DFT results

HSE06 (partly with r2SCAN force constants) + T-matrix and Boltzmann transport run on zinc-blende ZnSe, P atom occupying a Zn lattice site (P_Zn), charge +1, no free-carrier scattering, 1e20 defects/cm³ (remark: the same calculation in r2SCAN missed its lab check on dopants that give free carriers; the defect's scattering is probably a little low; from a small supercell, whose images affect the defect strongly; rough, as an atom is too loosely held to be harmonic) finished: phonon heat conductivity at a temperature of 200 K = 8.95 W m⁻¹ K⁻¹, phonon heat conductivity at a temperature of 400 K = 5.79 W m⁻¹ K⁻¹, phonon heat conductivity at a temperature of 600 K = 4.16 W m⁻¹ K⁻¹
r2SCAN run on LuSi (lutetium monosilicide) (Cmcm, no. 63), Lu self-interstitial (Lu_i) (remark: not checked against measurements; its lowest form is Lu on Si's site plus Si interstitial) finished: saddle-point volume minus initial-state volume for a jump along b = -0.1 Å3, Vineyard prefactor for migration along b = 9.5 THz
HSE06 on r2SCAN geometries run on a-In–Ga–Zn–O with cation ratio In:Ga:Zn = 1:3:2, Zn atom (bonded to 5 O; 3.62 Å from the defect) at an O vacancy holding two H (charge +2; as one H on metal and a hydroxyl; the missing O was bonded to 2 Ga and 2 Zn; nearest metals Zn at 1.5 Å, Ga at 1.9 Å, Zn at 2.2 Å, Ga at 2.3 Å and Ga at 3.3 Å) (remark: such values missed their lab check; a learned potential made the glass) finished: nuclear quadrupole coupling constant C_Q of ⁶⁷Zn = -13.5 MHz
r2SCAN with half a core hole run on amorphous In-Zn-O with In:Zn = 1:2, O atom (neighbours Zn at 1.98 Å (which has 4 O), In at 2.18 Å (5 O), In at 2.23 Å (6 O), Zn at 2.24 Å (3 O); 3.2 Å from the defect) at an O vacancy (charge 0; the missing O was bonded to 3 Zn; nearest metals Zn at 1.5 Å, Zn at 1.7 Å, Zn at 1.7 Å, Zn at 2.9 Å and Zn at 3.2 Å), 1 eV broadening, energy scale calibrated to ZnO's measured peak (remark: such values missed their lab check; a learned potential made the glass) finished: oxygen K-edge photoabsorption onset (defined by σ reaching 0.25 Mb) = 531.35 eV, center of gravity of the O K-edge absorption from 528 to 548 eV = 538.18 eV, 1st peak energy in O K-XANES (of 2 peaks) = 533.3 eV, hν at the 2nd of 2 O K-edge absorption maxima = 545.9 eV
rev-vdW-DF2 run on reaction 5 Ti(CH3CH(CH3)O)4(g) + 3 SiH4(g) → Ti5Si3(s) + 20 CH3C(CH3)O(g) + 16 H2(g) (remark: this method missed its lab check, putting depositions too far uphill) finished: reaction energy without zero-point or thermal corrections = 29.32 eV, free energy of reaction, ΔGr, at 200 °C and a partial pressure of 1 bar for each gas = 5.48 eV, free energy of reaction, ΔGr, at 300 °C and a partial pressure of 1 bar for each gas = 1.28 eV, free energy of reaction, ΔGr, at 400 °C and a partial pressure of 1 bar for each gas = -2.93 eV
ωB97M-V/SMD//B3LYP-D4 run on rupture of the Si–N bond of Si(NHSiH3)2(NH2)-NHSiH3 (a molecular model of silicon nitride) by the OH⁻ anion together with the N(CH3)4⁺ cation in water, 3 further explicit waters, etchant at 1 mol/L, its parts already together, associative path (remark: this method missed its lab check) finished: electronic energy of the entrance-channel complex relative to the separated-reactant asymptote = -47.1 kJ mol⁻¹, ΔE‡_el (separated reactants → TS1, Si-O bond formation) = -25.9 kJ mol⁻¹, relative electronic energy of the first intermediate (adduct, separated reactants = 0) = -63.3 kJ mol⁻¹, ΔE_elec of the H-transfer transition state TS2 vs. separated reactants = -29.5 kJ mol⁻¹, relative electronic energy of the second intermediate (adduct, separated reactants set to zero) = -40.7 kJ mol⁻¹, ΔE(TS3, Si–N cleavage) relative to isolated reactants = -31.3 kJ mol⁻¹
PBE0-D3(BJ)/SMD//B3LYP-D4 run on Si-N bond breaking by H2O (aqueous, Si3N4 cluster model Si(NH2)2(OH)-NHSiH3), 1 further explicit water, in pure water, associative path (remark: this method missed its lab check; the change with temperature is unreliable; ωB97M-V's Si-N barriers are far below those from measured etch rates) finished: log10 of the per-bond transition state theory rate in s⁻¹ at 80 °C in pure H2O = 1.6, log10 of the per-bond transition state theory rate in s⁻¹ at 160 °C in pure H2O = 2.2
HSE06 ΔSCF on r2SCAN+rVV10 geometries run on (010)-oriented β-Ga2O3 with a hydroxylated surface (terminal OH: 5.8 × 10¹⁴ cm⁻², bridging OH: 5.8 × 10¹⁴ cm⁻²), C atom (in C2H6GaO; bonded to 3 H and C) of the adsorbed product of the step O-GaEt2* + H2O → O-GaEt(OH)* + C2H6 (earlier: GaEt3 binds at O-H and loses Et as C2H6), coverage 0.73 per nm² (remark: not checked against measurements; the product may have lower forms) finished: shift in carbon 1s binding energy from that of carbon bonded to 3 H and one C in gaseous triethylgallium (TEG) = -0.27 eV
rev-vdW-DF2//r2SCAN+rVV10 run on initially bare α-quartz SiO2(0001), closed by siloxane bridges, after replacing 0.7 O per nm² by S, 1.44 nm² cell finished: vacuum potential energy step change from the unmodified surface, relative to the deep-slab potential = -0.03 eV
optB88-vdW//rev-vdW-DF2 run on SiH3 adsorbed on Si-terminated IrSi(011) (axes b < a < c) precovered with 15.3 Si per nm², 1.57 nm² cell (remark: the same calculation in rev-vdW-DF2 missed its lab check on clean surfaces; the layer is metastable) finished: formation energy relative to SiH4(g) and H2(g) = -0.93 eV
HSE06 run on α-Al2O3 (R-3c), F on O's site next to Zr on Al's site, in its lowest form at each charge (remark: the supercell may bias an open shell's anisotropy; not checked against measurements) finished: lowest principal value of the force dipole tensor at defect charge q = -1, Fermi level at the top of the valence band (positive when it dilates the crystal) = 14.5 eV, second-largest principal value of the elastic dipole tensor Pij at q = -1 with the Fermi level at the valence band edge (positive sign for expansion) = 26.4 eV, P_max(q = -1, EF = E_VBM), largest eigenvalue of the elastic dipole tensor (positive = expansion) = 38.1 eV
transition-state theory on r2SCAN+rVV10 with PBEsol's prefactor run on a single Fe adatom at a B step (with a triangular microfacet) of Hf(0001) (remark: this method missed its lab check on barriers; the adatom is metastable, as it's lower once it enters or rearranges the surface; functionals disagree on its spin; the slab's magnetism may be an artefact) finished: edge-diffusion jump rate per path along the base of the step at 25 °C = 6.3e+08 s⁻¹, edge-diffusion jump rate per path along the base of the step at 100 °C = 3.5e+09 s⁻¹, edge-diffusion jump rate per path along the base of the step at 250 °C = 2.5e+10 s⁻¹, edge-diffusion jump rate per path along the base of the step at 400 °C = 7.4e+10 s⁻¹
r2SCAN+rVV10 run on bare, unpassivated (10-10) GaN, Ga atom (bonded to 3 C, and to N of the surface) of intact adsorbed GaMe3, coverage 1.01 per nm² (remark: at best metastable, as a reacted form is lower) finished: minimum Ga–C bond length = 1.98 angstrom, length of the longest gallium–carbon bond = 2.03 angstrom, adsorbate–surface Ga–N bond length = 2.09 angstrom, vertical position with respect to the top non-H surface atom prior to adsorption = 2.0 angstrom
HISS run on diamond cubic elemental silicon (Fd-3m, no. 227), Zn–Cr defect pair (Zn_Si–Cr_i), net spin 4 μB at charge 0 and 5 μB at charge -1 (remark: such values missed their lab check) finished: vertical emission energy for radiative electron capture at charge state 0 = 0.28 eV, optical ionization energy (vertical) for electron detrapping from charge -1 = 0.47 eV, Eem for hole capture at q = -1 (vertical, if radiative) = 0.95 eV, vertical absorption energy for exciting a valence band electron to the defect at charge 0 = 1.14 eV
LAK on r2SCAN geometries run on amorphous In-Ga-Zn oxide (In:Ga:Zn = 4:1:1), O atom (bonded to 4 In; 3.62 Å from the defect) at an O vacancy (charge 0; the missing O was bonded to 4 In; nearest metals In at 2.0 Å, In at 2.1 Å, In at 2.5 Å, In at 2.7 Å and Ga at 3.4 Å) (remark: such values missed their lab check; a learned potential made the glass) finished: ¹⁷O quadrupole coupling C_Q (eQV_zz/h) = 2.14 MHz
r2SCAN+rVV10 run on a free-standing (101) film of 6 cation layers cut from rutile (P42/mnm) GeO2, 2×1 cell, with 5 HF taken up on each face per 46 Å² cell (remark: not checked against measurements; some molecules are loosely bound and turn easily; sensitive to the arrangement of H) finished: mean bond length of F bound to 1 cation (at the face with the lower vacuum level) = 1.76 Å, mean Bader charge of F bound to 1 cation (at the face with the lower vacuum level) = -0.73 e, mean M–(μ_2-F) bond distance on the face with the lower vacuum energy level = 1.92 angstrom, average Bader charge QB of fluorine with 2 neighbouring cations at the face where the vacuum level is lower = -0.74 e, mean M–(μ_3-O) bond distance on the face with the lower vacuum energy level = 1.88 angstrom, average Bader charge QB of oxygen with 3 neighbouring cations at the face where the vacuum level is lower = -1.30 e
r2SCAN-D4/SMD//B3LYP-D4 with no outer waters run on aqueous conversion of [WO2(H2PO4)2(OH)(H2O)]⁻ (distorted octahedral, singlet, ligand bound by 2 phosphoryl O, protonated at phosphoryl O ×4) to [WO(HPO4)(H2PO4)(OH)2]⁻ (octahedral, singlet, ligand bound by 3 phosphoryl O, protonated at phosphoryl O ×3), balanced by liquid water; ligand, in any protonation state: phosphate (remark: not checked against measurements) finished: ΔG°(25 °C) = 26.2 kJ mol⁻¹
HSE06 run on zinc-blende gallium monoarsenide, He interstitial migration, path: the lowest for long-range travel, charge 0 (remark: the same calculation in r2SCAN missed its lab check) finished: ΔVm (> 0 if the migration barrier rises under compression) = 2.8 Å3, rate of change of the diffusion barrier with equibiaxial tensile strain in the (001) plane = -14 meV/%, (∂Em/∂ε)_min over orientations, uniaxial stress along [110], tension positive = -23 meV/%, max. dE_m/dε over orientations (uniaxial stress ∥ [110], tensile ε > 0) = 9 meV/%
HSE06 on r2SCAN geometries run on added Ni atom in a-SiBCN (8% H), mean over cells' lowest sites (remark: not checked against measurements; the glass is a bond-switching model; the guest binds to a flaw of the glass in some cells; charge or spin leaves the guest in some cells) finished: trap level Et − Ev (0/1+) = 1.57 eV
r2SCAN+rVV10 run on platinum ad-atom on a free-standing GaS sheet one layer thick (remark: not checked against measurements) finished: binding energy of the free neutral atom to the sheet (positive if bound) = 3.68 eV
PBEsol run on OH-terminated amorphous InGaZnO4 (6.9 OH nm⁻²), band of the bend of OH bonded to Ga and Hf (the lower in wavenumber of 2 such; one mode per cell) at the reacting site after the step O-H* + HfCl4 → O-HfCl3* + HCl, 1.2 nm² cell (remark: such values missed their lab check in r2SCAN+rVV10; one small patch, and a learned potential made the glass; the product may have lower forms) finished: harmonic frequency = 537 cm⁻¹
optB88-vdW//rev-vdW-DF2 run on the reaction Al(C2H5)Cl* → Al(C2H5)* + Cl* on Al/Cu-terminated η2-CuAl(001) (axes b < c < a) (remark: this method puts whole depositions too far uphill) finished: ΔE_rxn (species adsorbed separately) = 0.06 eV
r2SCAN+rVV10//rev-vdW-DF2 run on atomic Cl adsorbed on Co/Si-terminated CoSi(100) precovered with 2.6 acac per nm², 1.56 nm² cell, acac: acetylacetonate (remark: the same calculation in rev-vdW-DF2 missed its lab check on clean surfaces; the slab's lower magnetic state isn't used; the clean surface's cell may differ in width) finished: change in adsorption energy relative to the clean surface (positive = weaker binding) = 0.16 eV
TASK run on near-interface V_Al, SiO2 on the polar faces of Al0.25Ga0.75N, 5.8 Å into the Al0.25Ga0.75N from interface 1, the metal face, (0001), of Al0.25Ga0.75N against SiO2, at a site bonded to 4 N (remark: one site in one model; a metastable level in HSE06; the defect moves or rebonds away from this site; not converged with the cell's size; a broken-symmetry spin state; the same calculation in HSE06 missed its lab check) finished: defect transition level (+2/+1) above EV of Al0.25Ga0.75N = 0.37 eV
RPBE//r2SCAN+rVV10 run on hydroxylated wurtzite ZnO(0001) surface with a bridging OH density of 5.6 nm⁻², reaction O-H* + Zn(acac)2 → O-Zn(acac)* + Hacac (first ligand exchange), 1.08 nm² cell (remark: r2SCAN+rVV10 missed its lab check on barriers; crowded by its periodic images; the polar slab has an unscreened field) finished: kinetic barrier, largest minimum-to-TS energy rise = 0.87 eV, apparent barrier referenced to separated reactants = 1.37 eV, reverse barrier (from the adsorbed state) = 0.31 eV
r2SCAN+rVV10 run on amorphous Nb2O5, reaction Nb-O + H2 → Nb-H + H-O of one molecule with one Nb-O bond, at one 3.99 Å bond picked for a low transition state, with the attacked Nb bonded to 6 O, and the leaving O to 2 Nb at angles of 55° and 167° to the bond, in the product (remark: a learned potential made the glass; other bonds change too; reducing the cations instead may be far more favourable; the attacked bond doesn't fully break) finished: Bader charge on Nb at the site of attack = 2.71 e, net Bader charge on the departing O = -1.24 e, AIM charge on the attacking hydrogen atom from the reactant molecule = -0.39 e, net atomic charge of the transferred H from Bader analysis = 0.66 e
PBEsol on HSE06 geometries run on HfZrO4 (Pc), Mg on Hf's site next to W on Hf's site, polar orthorhombic phase, Hf and Zr in alternate (001) planes, charge +1, spin 1/2, about C1 symmetry, nucleus: Mg with 6 O at 2.03 to 2.38 Å, part of the defect, 2.1 Å from the atom with the most spin (remark: the isotropic part lacks core polarization) finished: isotropic part of the ²⁵Mg hyperfine tensor = 2.74 MHz, b(²⁵Mg) = (A∥ − a)/2 = -0.20 MHz
r2SCAN+rVV10 run on perovskite cell of 8 CaTiO3 units with co-substitution of 1 Ca by Ba and 1 Ti by Zr, one quasi-random cell, stress-free, space group P1 (remark: not checked against measurements) finished: mean calcium–ligand distance = 2.472 angstrom, minimum bond length around Ca = 2.282 angstrom, ECoN(Ca) = 7.4, largest deviation of Ca from its ideal lattice site = 0.54 angstrom, mean barium–ligand distance = 2.790 angstrom, minimum bond length around Ba = 2.608 angstrom
ωB97M-V//ωB97X-D3(BJ) run on gas-phase dissociation Ti(GeH3)(NMe2)3⁺ → Ti(NMe2)3⁺ + GeH3 (remark: not checked against measurements) finished: 0 K dissociation energy = 0.79 eV
r2SCAN run on MgZnO2 in space group Pmc2₁ doped to 1.3×10²¹ cm⁻³ with Ce on the Mg sublattice (6.25% of sites), ordered alloy, periodic array of neutral dopants, at the undoped r2SCAN lattice, no spin-orbit coupling (remark: not checked against measurements; dopant states pin the Fermi level, so the carrier count is an estimate) finished: magnetic moment per dopant atom = 1.01 μB, local magnetic moment of Ce = 0.89 μB, moment carried by the atoms neighbouring cerium = -0.03 μB
r2SCAN on HSE06 geometries run on 3C-SiC (F-43m), Sc on Si's site, 3C polytype, charge 0, spin 1/2, about C3v symmetry, nucleus: Si with 4 C at 1.88 to 1.89 Å, 3.3 Å from the atom with the most spin, mean of 3 alike finished: spin-up minus spin-down electron count in the atom's Voronoi cell = -0.002 electrons
HSE06 on r2SCAN+rVV10 geometries run on t-phase ZrO2 (space group P42/nmc) with 3.12 cation% La and 3.12 cation% V, stress-free, one quasi-random Zr30LaVO64 cell (remark: not checked against measurements) finished: calculated E_gap (counting any defect levels) = 4.13 eV